Simulation summary

Task: estimate the HSE result for PtFeF₆ [R-3] (with the lattice vectors of CuPtF₆).
Answer: net magnetic moment 0.5 μB per atom

Task: estimate the r²SCAN result for ZrSe [P4/nmm].
Answer: lattice constant a 3.653 Å, lattice constant c 6.259 Å, density 6.767 g/cm³, mean distance to the nearest neighbour 2.743 Å and mean distance from Se to its 6 nearest neighbours 2.872 Å

Task: estimate the r2SCAN+rVV10 result for Mo₂TaN [C2/m].
Answer: formation energy -0.5 eV per atom

Task: estimate the HSE result for CuCd₄ [I4/mmm] (remark: without LO-TO splitting).
Answer: highest zone-center phonon frequency 137 cm⁻¹

Task: estimate the PBEsol+DMFT result for Bi₂CoO₆ [P-31m] (+2.4% [0001] uniaxial strain).
Answer: largest lasting moment of a d shell in the paramagnet 2.834 μB and largest instantaneous moment of a d shell 2.873 μB

Task: estimate the r2SCAN-L result for Al₂Ga₃N₂Sb₃ [R3m].
Answer: formation energy 0.1 eV per atom

Q: What does LDA give for SnRuIrTi [I-4m2]?
A: The density of states within about 0.2 eV of the Fermi level is 0.322 states/eV per atom and the mean Fermi velocity is 5.718 10⁵ m/s.

Task: estimate the MACE-MPA-0 (machine-learned potential) result for K₆OTe₂ [Fm-3m].
Answer: shear modulus (Hill average) 8.42 GPa, Young's modulus (Hill average) 20.52 GPa, elastic constant C11 31.90 GPa, elastic constant C12 2.34 GPa, elastic constant C44 5.67 GPa and Poisson's ratio (Hill average) 0.220

Task: estimate the GGA-PBEsol result for BeZnGeSiAs4 [I-4].
Answer: volume 20 Å³ per atom

Task: estimate the r²SCAN result for SrCaICl₃ [R3m] (remark: doubtful: two programs disagree under PBEsol).
Answer: lattice constant c 30.54 Å

Q: What does r2SCAN+SOC give for Sn₃Cu₄Au [Pmm2] (remark: doubtful: it includes the strain energy of another functional's geometry)?
A: The formation energy is 0.1 eV per atom.

Task: estimate the LDA result for Al₃Ga₄P₄As₃ [R3m] (remark: doubtful: it includes the strain energy of another functional's geometry).
Answer: formation energy -0.4 eV per atom